DFT results

bare Pt(111) versus amorphous SiO2 with 4.1 OH per nm², initial uptake of (1-ethyl-1,4-cyclohexadiene)(ethylbenzene)ruthenium with no inhibitor, precursor at 10 Pa
functional: transition-state theory on rev-vdW-DF2//r2SCAN+rVV10 (no better than guessing on published processes)
remark: this method missed its lab check on sticking probabilities; first steps on ideal surfaces, not a film's selectivity; one patch of a glass that a learned potential made; the limits are for a further step that takes 1 s or no time; the reference surface relaxed to a lower form; the slab has a lower form; this approach missed its lab check on selectivity; uptake on Pt(111) may be too high; uptake on SiO2 is rough
lower limit of log10 of the uptake rate on Pt(111) over that on SiO2 (150 °C): 0.5
lower limit of log10 of the uptake rate on Pt(111) over that on SiO2 (250 °C): 1.4
lower limit of log10 of the uptake rate on Pt(111) over that on SiO2 (350 °C): 2.1
upper limit of log10 of the uptake rate on Pt(111) over that on SiO2 (150 °C): 6.6
upper limit of log10 of the uptake rate on Pt(111) over that on SiO2 (250 °C): 9.2
upper limit of log10 of the uptake rate on Pt(111) over that on SiO2 (350 °C): 9.3